Calculated properties

| crystal | functional | remark | result |
|---|---|---|---|
| gas-phase reaction ZrBr4 + H2S → ZrBr3(SH) + HBr | PBE0-D3(BJ) | not checked against measurements | heat of reaction at 298 K (ΔH, negative if exothermic) 62.9 kJ mol⁻¹; entropy of reaction, ΔS_rxn (T = 298 K, P = 1 bar) 23 J/(mol K) |
| gas-phase reaction CH2C(OH)CHCO → CH2C(O)CHCO + H | CCSD(T)//PBE0-D3(BJ) | not checked against measurements | ΔH_rxn at 298 K 342.3 kJ mol⁻¹ |
| bimolecular gas-phase exchange Pt(CH₃)₂(CO)₂ + SiH₂Cl₂ → Pt(CH₃)Cl(CO)₂ + SiH₂ClCH₃ | ωB97M-V//ωB97X-D3(BJ) | not checked against measurements | heat of reaction ΔH at 298 K -13.6 kJ mol⁻¹; molar Gibbs energy change on reaction at 100 °C and a pressure of 1 bar -15.1 kJ mol⁻¹; molar Gibbs energy change on reaction at 200 °C and a pressure of 1 bar -15.6 kJ mol⁻¹; molar Gibbs energy change on reaction at 300 °C and a pressure of 1 bar -16.1 kJ mol⁻¹; molar Gibbs energy change on reaction at 400 °C and a pressure of 1 bar -16.7 kJ mol⁻¹ |
| reaction of ZnCl₂ with H₂O₂ to form Zn(OOH)Cl and HCl in the gas phase | CCSD(T)//ωB97X-D3(BJ) | - | heat of reaction ΔH at 298 K 85.7 kJ mol⁻¹ |